Simulation summary

| Crystal | Space group | Theory | Result |
|---|---|---|---|
| TiMnSr4O8 | Cmmm, no. 65 | r2SCAN+U | d_NN(Mn–O) 1.89 Å; d_NN(Ti–O) 1.95 Å; d_NN(Sr–O) 2.48 Å |
| MnSO3 | R-3 | r2SCAN+U | d_NN(S–O) 1.54 Å; d_NN(Mn–O) 2.15 Å |
| α-MnS | Fm-3m, no. 225 | r2SCAN | d_NN(Mn–S) 2.58 Å |
| HgLiPO4 | P-42_1m, no. 113 | r2SCAN | d_NN(P–O) 1.54 Å; d_NN(Li–O) 1.97 Å; d_NN(Hg–O) 2.07 Å |
| ordered BeTe0.5Se0.5 | P-4m2, no. 115 | r2SCAN | d_NN(Be–Se) 2.28 Å; d_NN(Be–Te) 2.41 Å |
| GdKTe2 | R-3m, no. 166 | r2SCAN+rVV10 | d_NN(Gd–Te) 3.12 Å; d_NN(K–Te) 3.48 Å |
| P2TeSe6 | R3 | r2SCAN+rVV10 | d_NN(P–Se) 2.19 Å; d_NN(Te–Se) 2.82 Å |
| Nb5YK2O15 | Cmmm, no. 65 | r2SCAN | d_NN(Nb–O) 1.90 Å; d_NN(Y–O) 2.36 Å; d_NN(K–O) 2.88 Å |